{"compound": "Al1 Ir2 Zn1", "space_group": "Fm-3m, cubic", "method": "r²SCAN-L", "density of electronic states g(E) within roughly 0.2 eV on either side of the Fermi level [states/eV per atom]": 0.246, "mean Fermi speed [10⁵ m/s]": 9.741}
{"compound": "Al5InP2As3Sb", "space_group": "Pmm2", "method": "PBEsol", "remark": "doubtful", "static dielectric constant κ": 12}
{"compound": "As3 In8 P5", "space_group": "Cm, monoclinic", "system": "Pb_In center (site 5 of 6), 1 in 16", "method": "PBEsol", "remark": "doubtful", "substitutional energy [eV]": 1.2}
{"compound": "purple plague (AuAl2)", "system": "vanadium substituting for Au, 1 in 8", "method": "HSE12s+SOC", "density of electronic states g(E) within roughly 0.4 eV on either side of the Fermi level [states/eV per atom]": 0.326}
{"compound": "wurtz-kesterite Ag2ZnSiS4", "system": "Se_S center (site 2 of 4), 1 in 16", "method": "LDA", "remark": "doubtful: it includes the strain energy of another functional's geometry", "substitutional energy [eV]": 0.6}
{"compound": "Ni3Si4", "space_group": "C2/m", "method": "MS1", "remark": "doubtful: it includes the strain energy of another functional's geometry", "E_f [eV per atom]": -0.3}
{"compound": "Cs2 Ni1 Rh2 S4(110) slab", "space_group": "Fmmm, orthorhombic", "system": "7.6 Å film", "method": "HSE03", "remark": "doubtful: this k-mesh is coarse for a metal", "electron work function [eV]": 3.7}
{"compound": "KNaC2", "space_group": "Pnma", "system": "(010) surface, 13.6 Å film", "method": "r2SCAN", "EA [eV]": 0.8}